First-principles data

non-crystalline SiO2 with 4.1 surface OH groups per square nanometer, triethylaluminium adsorbed, 1.45 nm² cell by r2SCAN+rVV10 (remark: not checked against measurements; one patch of a glass that a learned potential made; the slab has a lower form) => energy change on adsorption of the intact molecule (negative if bound) -1.25 eV